Q: What does r2SCAN give for Mg2CdZn2Se5 in I-4m2, no. 119?
A: The m_h* (harmonic average over directions) is 0.412 m₀.

Q: What does TM give for lithium cyanide in Pnma, no. 62 (+3.6% shear strain between [001] and [010]) (remark: doubtful)?
A: The m_h* (harmonic average over directions) is 5.248 m₀.

Q: What does vdW-DF2 give for Ba2Al2O5 in P4/mmm, no. 123 (at 5 GPa)?
A: The m_h* (harmonic average over directions) is 1.109 m₀.

Q: What does optB88-vdW give for CSe2 in P42/mnm (at 1.5 GPa) (remark: doubtful)?
A: The m_h* (harmonic average over directions) is 0.646 m₀.

Q: What does LDA give for PbSnO3 in P4mm (remark: doubtful)?
A: The m_h* (harmonic average over directions) is 1.605 m₀.

Task: estimate the TPSS result for Ge2HfSiO8 in Pmmm, no. 47.
Answer: m_h* (harmonic average over directions) 1.707 m₀

Q: What does GLLB-SC give for Zn2Cd2SSeTe2 in Amm2, no. 38 (-2.4% biaxial strain in the (001) plane)?
A: The m_h* (harmonic average over directions) is 0.231 m₀.

Task: estimate the r2SCAN result for FrCrSe2 in R-3m, no. 166.
Answer: m_h* (harmonic average over directions) 0.594 m₀, modulus of rigidity (Hill average) 28.95 GPa, Young's modulus (Voigt–Reuss–Hill average) 71.86 GPa, elastic modulus C11 89.20 GPa, elastic modulus C12 22.87 GPa and elastic modulus C13 24.80 GPa